formula, symmetry, system, functional, result
CdGeAs2, Aem2, +0.8% biaxial strain in the (100) plane, DFT-PBEsol, strain-induced change in total energy 1.036 meV atom⁻¹; average in-plane stress (σ_xx + σ_yy)/2 (tensile > 0) 0.875 GPa
SrCd2As2, P-3m1, -2.4% biaxial strain in the (0001) plane, DFT-PBEsol, strain-induced change in total energy 12.14 meV atom⁻¹; average in-plane stress (σ_xx + σ_yy)/2 (tensile > 0) -3.194 GPa
GeSi2O6, C2, -2% biaxial strain in the (001) plane, rigid-ion Morse (force field), strain-induced change in total energy 2.627 meV atom⁻¹; average in-plane stress (σ_xx + σ_yy)/2 (tensile > 0) -1.590 GPa
ScTaSbP, P-6m2, +1.2% uniaxial strain along [1-100], PET-OMat-S (machine-learned potential), "strain-induced change in total energy 0.690 meV atom⁻¹; σ (uniaxial, tension positive) 0.921 GPa"
CdSSe4, Pmn21, -0.8% uniaxial strain along [100], MACE-MPA-0+D3(BJ) (machine-learned potential), "strain-induced change in total energy 0.215 meV atom⁻¹; σ (uniaxial, tension positive) -0.277 GPa"
Ge2SiN4, I-42d, -1% biaxial strain in the (001) plane, MACE-MPA-0 (machine-learned potential), strain-induced change in total energy 1.981 meV atom⁻¹; average in-plane stress (σ_xx + σ_yy)/2 (tensile > 0) -2.790 GPa
SiC, I-4m2, +1% biaxial strain in the (001) plane, Tersoff (force field), strain-induced change in total energy 1.931 meV atom⁻¹; average in-plane stress (σ_xx + σ_yy)/2 (tensile > 0) 2.884 GPa
KNaH2S2, Pm, -1.5% biaxial strain in the (001) plane, PET-OMat-S (machine-learned potential), strain-induced change in total energy 0.477 meV atom⁻¹; average in-plane stress (σ_xx + σ_yy)/2 (tensile > 0) -0.262 GPa